Computed values

compound  system  functional  remark  result
amorphous InGaZnO4 of low density (5.53 g/cm³)  O atom (bonded to 2 In and 1 Zn; 2.96 Å from the defect) at an O vacancy with one H 2.5 Å away (charge -1; as H on metal; the missing O was bonded to 4 In; the metals nearest to the vacant site are In at 1.9 Å, In at 2.0 Å, In at 2.5 Å, In at 2.7 Å and Ga at 3.6 Å)  r²SCAN  such values missed their lab check; a learned potential made the glass; metals trap two of the electrons, and in HSE06 such forms are almost never as stable as charge +1; includes a lasting rearrangement of the glass  NQCC C_Q for ¹⁷O 5.08 MHz; quadrupolar asymmetry 0.48
amorphous In-Ga-Zn oxide (In:Ga:Zn = 1:1:2)  O atom (bonded to 1 Ga and 2 Zn; 2.39 Å from the defect) at an O vacancy with one H 3.7 Å away (charge -1; as H on metal; the missing O was bonded to 2 Ga and 1 Zn; the metals nearest to the vacant site are Zn at 1.4 Å, In at 1.9 Å, Zn at 2.3 Å, Ga at 3.0 Å and Zn at 3.3 Å)  LAK on r²SCAN geometries  such values missed their lab check; a learned potential made the glass; metals trap two of the electrons, and in HSE06 such forms are almost never as stable as charge +1  NQCC C_Q for ¹⁷O -3.49 MHz
non-crystalline In–Ga–Zn oxide with [In]:[Ga]:[Zn] = 1:3:2  O atom (bonded to 1 In, 1 Ga and 1 Zn; 3.42 Å from the defect) at interstitial H (charge +1; as a hydroxyl; nearest metals Ga at 2.4 Å, In at 2.6 Å, Ga at 2.7 Å, Zn at 2.9 Å and Ga at 3.2 Å)  HSE06 on r²SCAN geometries  such values missed their lab check; a learned potential made the glass  NQCC C_Q for ¹⁷O 5.64 MHz
a-In-Ga-O (cation ratio In:Ga = 1:2)  O atom (bonded to 1 In and 2 Ga at 1.91 to 2.17 Å), melt-quench model no. 8, without defects  r²SCAN  such values missed their lab check; a learned potential made the glass  NQCC C_Q for ¹⁷O 5.22 MHz; quadrupolar asymmetry 0.31
non-crystalline In–Ga–Zn oxide with [In]:[Ga]:[Zn] = 4:1:1  O atom (bonded to 3 In; 3.14 Å from the defect) at interstitial H (charge -1; as a hydroxyl; nearest metals Zn at 2.3 Å, In at 2.6 Å, In at 2.6 Å, Zn at 2.9 Å and In at 3.0 Å)  r²SCAN  such values missed their lab check; a learned potential made the glass; it may ionize in a larger cell; metals trap two of the electrons, and in HSE06 such forms are almost never as stable as charge +1  NQCC C_Q for ¹⁷O 4.43 MHz; quadrupolar asymmetry 0.28
Ga₂O₃ (amorphous)  O atom (bonded to 3 Ga; 3.76 Å from the defect) at an O vacancy holding two H (charge +2; as one H on metal and a hydroxyl; the missing O was bonded to 3 Ga; nearest metals Ga at 1.7 Å, Ga at 2.1 Å, Ga at 2.9 Å, Ga at 3.3 Å and Ga at 3.4 Å)  r²SCAN  such values missed their lab check; a learned potential made the glass  NQCC C_Q for ¹⁷O 4.65 MHz; quadrupolar asymmetry 0.50
a-In-Ga-O (cation ratio In:Ga = 3:1)  O atom (bonded to 4 In; 3.57 Å from the defect) at an O vacancy holding one H (charge +1; as H on metal; the missing O was bonded to 4 In; nearest metals In at 1.9 Å, In at 2.3 Å, In at 2.6 Å, In at 2.8 Å and In at 3.3 Å)  r²SCAN  such values missed their lab check; a learned potential made the glass  NQCC C_Q for ¹⁷O -2.71 MHz; quadrupolar asymmetry 0.52
a-In-Zn-O (cation ratio In:Zn = 1:2)  O atom (bonded to 2 In and 2 Zn; 2.76 Å from the defect) at interstitial H (charge +1; as a hydroxyl; nearest metals Zn at 2.2 Å, In at 2.5 Å, In at 2.7 Å, Zn at 2.8 Å and Zn at 2.9 Å)  r²SCAN  such values missed their lab check; a learned potential made the glass  NQCC C_Q for ¹⁷O 2.84 MHz; quadrupolar asymmetry 0.49
a-Ga-Zn-O (cation ratio Ga:Zn = 1:1)  O atom (bonded to 2 Ga and 1 Zn; 3.61 Å from the defect) at interstitial H (charge -1; as a hydroxyl; nearest metals Ga at 2.4 Å, Zn at 2.5 Å, Zn at 2.5 Å, Ga at 2.8 Å and Ga at 3.0 Å)  r²SCAN  such values missed their lab check; a learned potential made the glass; metals trap two of the electrons  NQCC C_Q for ¹⁷O 4.30 MHz; quadrupolar asymmetry 0.63
non-crystalline In–Ga–Zn oxide with [In]:[Ga]:[Zn] = 1:3:6  O atom (bonded to 4 Zn at 1.93 to 2.20 Å), melt-quench model no. 6, without defects  HSE06 on r²SCAN geometries  such values missed their lab check; a learned potential made the glass; the sign means little, as η is near 1  NQCC C_Q for ¹⁷O -1.31 MHz
In₂O₃ (amorphous)  O atom (bonded to 3 In; 2.27 Å from the defect) at interstitial H (charge -1; as a hydroxyl; nearest metals In at 2.5 Å, In at 2.7 Å, In at 2.9 Å, In at 2.9 Å and In at 3.1 Å)  r²SCAN  such values missed their lab check; a learned potential made the glass; the structure isn't a minimum in HSE06; it may ionize in a larger cell; metals trap two of the electrons, and in HSE06 such forms are almost never as stable as charge +1  NQCC C_Q for ¹⁷O 4.95 MHz; quadrupolar asymmetry 0.70
amorphous Ga-Zn oxide (Ga:Zn = 2:1)  O atom (bonded to 2 Ga and 1 Zn; 2.85 Å from the defect) at an O vacancy holding one H (charge -1; as H on metal; the missing O was bonded to 3 Ga; nearest metals Ga at 1.7 Å, Ga at 1.8 Å, Ga at 2.2 Å, Zn at 2.9 Å and Ga at 3.1 Å)  r²SCAN  such values missed their lab check; a learned potential made the glass; metals trap two of the electrons; the sign means little, as η is near 1  NQCC C_Q for ¹⁷O 4.28 MHz; quadrupolar asymmetry 0.92
amorphous In-Zn oxide (In:Zn = 2:1)  O atom (bonded to 3 In and 1 Zn; to 2 In and 1 Zn without the defect; 3.04 Å from the defect) at an O vacancy (charge +2; the missing O was bonded to 3 In; nearest metals In at 2.1 Å, In at 2.5 Å, In at 2.8 Å, Zn at 3.0 Å and Zn at 3.3 Å)  LAK on r²SCAN geometries  such values missed their lab check; a learned potential made the glass; includes a lasting rearrangement of the glass; the sign means little, as η is near 1  NQCC C_Q for ¹⁷O 1.85 MHz
a-In-Ga-O (cation ratio In:Ga = 1:1)  O atom (bonded to 3 In and 1 Ga; 3.30 Å from the defect) at interstitial H (charge -1; as a hydroxyl; nearest metals Ga at 2.3 Å, Ga at 2.6 Å, In at 2.6 Å, Ga at 2.6 Å and In at 2.7 Å)  HSE06 on r²SCAN geometries  such values missed their lab check; a learned potential made the glass; metals trap two of the electrons, and in HSE06 such forms are almost never as stable as charge +1; includes a lasting rearrangement of the glass  NQCC C_Q for ¹⁷O 1.81 MHz
amorphous In-Ga-Zn oxide (In:Ga:Zn = 1:2:1)  O atom (bonded to 1 In, 1 Ga and 1 Zn; 3.09 Å from the defect) at an O vacancy (charge +2; the missing O was bonded to 2 In and 1 Ga; nearest metals Ga at 2.4 Å, In at 2.4 Å, In at 2.4 Å, Zn at 3.0 Å and In at 3.6 Å)  LAK on r²SCAN geometries  such values missed their lab check; a learned potential made the glass  NQCC C_Q for ¹⁷O 5.37 MHz
a-In-Zn-O (cation ratio In:Zn = 5:1)  O atom (bonded to 3 In and 1 Zn at 2.02 to 2.29 Å), melt-quench model no. 4, without defects  HSE06 on r²SCAN geometries  such values missed their lab check; a learned potential made the glass  NQCC C_Q for ¹⁷O 0.92 MHz
a-Ga-Zn-O (cation ratio Ga:Zn = 5:1)  O atom (bonded to 1 Ga and 2 Zn; 3.17 Å from the defect) at an O vacancy with one H 2.1 Å away (charge -1; as H on metal; the missing O was bonded to 3 Ga; the metals nearest to the vacant site are Ga at 1.5 Å, Ga at 1.6 Å, Ga at 2.1 Å, Ga at 3.2 Å and Zn at 3.3 Å)  HSE06 on r²SCAN geometries  such values missed their lab check; a learned potential made the glass; metals trap two of the electrons  NQCC C_Q for ¹⁷O 5.27 MHz
non-crystalline In–Ga–Zn oxide with [In]:[Ga]:[Zn] = 2:1:2  O atom (bonded to 1 In, 1 Ga and 2 Zn at 1.90 to 2.12 Å), melt-quench model no. 6, without defects  HSE06 on r²SCAN geometries  such values missed their lab check; a learned potential made the glass  NQCC C_Q for ¹⁷O 2.27 MHz
a-In-Ga-O (cation ratio In:Ga = 2:1)  O atom (bonded to 3 In and 1 Ga; 3.22 Å from the defect) at an O vacancy (charge 0; the missing O was bonded to 3 In and 1 Ga; nearest metals In at 2.0 Å, In at 2.1 Å, In at 2.1 Å, Ga at 2.3 Å and Ga at 4.0 Å)  HSE06 on r²SCAN geometries  such values missed their lab check; a learned potential made the glass; it may ionize in a larger cell  NQCC C_Q for ¹⁷O -2.38 MHz
amorphous In-Ga-Zn oxide (In:Ga:Zn = 1:1:4)  O atom (bonded to 1 In, 1 Ga and 1 Zn; 3.34 Å from the defect) at an O vacancy with one H 3.0 Å away (charge -1; as H on metal; the missing O was bonded to 1 In and 2 Zn; the metals nearest to the vacant site are In at 1.5 Å, Zn at 1.7 Å, Zn at 2.6 Å, Ga at 3.1 Å and Zn at 3.1 Å)  LAK on r²SCAN geometries  such values missed their lab check; a learned potential made the glass; metals trap two of the electrons, and in HSE06 such forms are almost never as stable as charge +1  NQCC C_Q for ¹⁷O 4.40 MHz
non-crystalline In–Ga–Zn oxide with [In]:[Ga]:[Zn] = 3:1:1  O atom (bonded to 1 In, 1 Ga and 2 Zn at 1.88 to 2.22 Å), melt-quench model no. 6, without defects  r²SCAN  such values missed their lab check; a learned potential made the glass  NQCC C_Q for ¹⁷O 2.95 MHz; quadrupolar asymmetry 0.28
non-crystalline In–Ga–Zn oxide with [In]:[Ga]:[Zn] = 1:4:1  O atom (bonded to 2 Ga and 1 Zn; 3.89 Å from the defect) at an O vacancy (charge +2; the missing O was bonded to 2 Ga and 1 Zn; nearest metals Zn at 2.0 Å, Ga at 2.4 Å, Ga at 3.0 Å, Zn at 3.5 Å and In at 3.6 Å)  LAK on r²SCAN geometries  such values missed their lab check; a learned potential made the glass  NQCC C_Q for ¹⁷O 5.36 MHz
non-crystalline In–Ga–Zn oxide with [In]:[Ga]:[Zn] = 3:2:1  O atom (bonded to 2 In and 1 Ga at 1.81 to 2.14 Å), melt-quench model no. 7, without defects  r²SCAN  such values missed their lab check; a learned potential made the glass  NQCC C_Q for ¹⁷O 5.21 MHz; quadrupolar asymmetry 0.26
a-In-Ga-O (cation ratio In:Ga = 1:5)  O atom (bonded to 1 In and 2 Ga; 2.74 Å from the defect) at interstitial H (charge +1; as a hydroxyl; nearest metals Ga at 2.4 Å, Ga at 2.5 Å, Ga at 2.6 Å, Ga at 2.8 Å and Ga at 3.1 Å)  LAK on r²SCAN geometries  such values missed their lab check; a learned potential made the glass; includes a lasting rearrangement of the glass  NQCC C_Q for ¹⁷O 5.98 MHz
a-Ga-Zn-O (cation ratio Ga:Zn = 1:2)  O atom (neighbours Zn at 1.97 Å (which has 4 O), Zn at 1.97 Å (4 O), Zn at 1.98 Å (4 O), Zn at 2.25 Å (4 O); 2.31 Å from the defect) at an O vacancy (charge 0; the missing O was bonded to 4 Zn; nearest metals Zn at 1.7 Å, Zn at 1.8 Å, Zn at 2.0 Å, Zn at 3.1 Å and Zn at 3.3 Å)  HSE06 on r²SCAN geometries  such values missed their lab check; a learned potential made the glass  NQCC C_Q for ¹⁷O 2.85 MHz; quadrupolar asymmetry 0.41
non-crystalline In–Ga–Zn oxide with [In]:[Ga]:[Zn] = 3:1:2  O atom (bonded to 1 Ga and 2 Zn; 3.87 Å from the defect) at interstitial H (charge -1; as a hydroxyl; nearest metals Ga at 2.3 Å, Zn at 2.5 Å, In at 2.6 Å, In at 2.8 Å and Zn at 2.8 Å)  r²SCAN  such values missed their lab check; a learned potential made the glass; it may ionize in a larger cell; metals trap two of the electrons, and in HSE06 such forms are almost never as stable as charge +1  NQCC C_Q for ¹⁷O 4.12 MHz; quadrupolar asymmetry 0.65
non-crystalline In–Ga–Zn oxide with [In]:[Ga]:[Zn] = 10:1:1  O atom (bonded to 4 In; 3.42 Å from the defect) at interstitial H (charge -1; as H on metal; nearest metals In at 1.9 Å, In at 2.0 Å, Zn at 2.5 Å, In at 3.0 Å and In at 3.6 Å)  HSE06 on r²SCAN geometries  such values missed their lab check; a learned potential made the glass; usually not the lowest form at this charge; the sign means little, as η is near 1  NQCC C_Q for ¹⁷O 2.77 MHz
non-crystalline In–Ga–Zn oxide with [In]:[Ga]:[Zn] = 5:1:6  O atom (bonded to 2 In and 1 Zn; 3.06 Å from the defect) at an O vacancy holding two H (charge +2; as one H on metal and a hydroxyl; the missing O was bonded to 2 In and 1 Ga; nearest metals Ga at 1.8 Å, In at 2.3 Å, In at 2.4 Å, Zn at 3.4 Å and Zn at 3.7 Å)  r²SCAN  such values missed their lab check; a learned potential made the glass  NQCC C_Q for ¹⁷O 6.34 MHz; quadrupolar asymmetry 0.53
a-In-Zn-O (cation ratio In:Zn = 1:1)  O atom (bonded to 3 In and 1 Zn; 3.47 Å from the defect) at an O vacancy (charge 0; the missing O was bonded to 3 In and 1 Zn; nearest metals Zn at 1.6 Å, In at 2.0 Å, In at 2.0 Å, In at 2.9 Å and In at 3.1 Å)  r²SCAN  such values missed their lab check; a learned potential made the glass  NQCC C_Q for ¹⁷O -2.55 MHz; quadrupolar asymmetry 0.20
amorphous In-Zn oxide (In:Zn = 1:5)  O atom (bonded to 2 In and 2 Zn; 3.57 Å from the defect) at an O vacancy (charge 0; the missing O was bonded to 1 In and 3 Zn; nearest metals In at 2.1 Å, Zn at 2.2 Å, Zn at 2.5 Å, Zn at 2.7 Å and Zn at 3.1 Å)  r²SCAN  such values missed their lab check; a learned potential made the glass; it may ionize in a larger cell  NQCC C_Q for ¹⁷O 2.59 MHz; quadrupolar asymmetry 0.28
amorphous In-Ga-Zn oxide (In:Ga:Zn = 2:1:3)  O atom (of a hydroxyl; neighbours Zn at 1.99 Å (which has 4 O), Zn at 2.02 Å (4 O), Zn at 2.02 Å (3 O); H at 1.001 Å; 1.0 Å from the defect) at interstitial H (charge -1; as a hydroxyl; nearest metals Zn at 2.1 Å, Zn at 2.3 Å, Zn at 2.4 Å, In at 2.5 Å and In at 2.7 Å)  LAK on r²SCAN geometries  such values missed their lab check; a learned potential made the glass; the structure isn't a minimum in HSE06; metals trap two of the electrons, and in HSE06 such forms are almost never as stable as charge +1; includes a lasting rearrangement of the glass  NQCC C_Q for ¹⁷O -4.38 MHz; quadrupolar asymmetry 0.25